Simulation summary

Bi4La2O9 [#5] / EV93 / calculated min. direct gap 2.047 eV
Zn4Ca2S5Te [#143] / AM05 / calculated min. direct gap 2.050 eV
ZnBiPTe [#166], biaxial ε∥ = +1%, (0001) plane / vdW-DF3-opt2 / calculated min. direct gap 0.400 eV
HI3 [#11] / HSE06+D3(BJ) / calculated min. direct gap 1.277 eV / median optical transition energy 4.639 eV
PS2 [#12], in the unit cell of AsS2 / B3PW91 / calculated min. direct gap 2.417 eV
monoclinic gallium sesquiselenide, ε = +1% along [010], all other strain components zero / M05-2X / calculated min. direct gap 4.685 eV [lab value: unstrained Ga2Se3 (β, Cc): band gap 1.98 eV (300 K, electrical)]
tetrabromomethane [#121], pressurized to 2 GPa / HSE06+D3 / calculated min. direct gap 4.015 eV / harmonic mean of the directional hole effective masses 1.182 m₀
TiLaNO2 [#51] / hybrid DFT (HSE06) / calculated min. direct gap 1.775 eV